DFT results

amorphous InGaZnO4 (cooled at 3 K/ps), Zn atom (bonded to 5 O; 3.09 Å from the defect) at interstitial H (charge -1; as a hydroxyl; nearest metals Ga at 2.6 Å, Ga at 2.6 Å, Zn at 3.1 Å, Zn at 3.1 Å and Zn at 3.2 Å); LAK on r2SCAN geometries (remark: such values missed their lab check; a learned potential made the glass; metals trap two of the electrons, and in HSE06 such forms are almost never as stable as charge +1; includes a lasting rearrangement of the glass); ⁶⁷Zn quadrupolar coupling constant C_Q 28.9 MHz